ZnRu3Zr8 (space group No. 123) | HSE06 hybrid DFT | bulk modulus 134 GPa
La2NAs (space group No. 123) | r2SCAN meta-GGA | bulk modulus 87 GPa